First-principles data

rev-vdW-DF2 run on CH3C(O)2CHC(CH3)O* → acac* + O* on the Ru(0001) surface, acac: acetylacetonate (remark: not checked against measurements) finished: reaction energy (each species adsorbed separately) = -1.17 eV
optB88-vdW//rev-vdW-DF2 run on reaction CCHC(C)O* + O* → CCC(C)O* + OH* on the Mo(110) surface (remark: not checked against measurements) finished: reaction energy (each species adsorbed separately) = 1.25 eV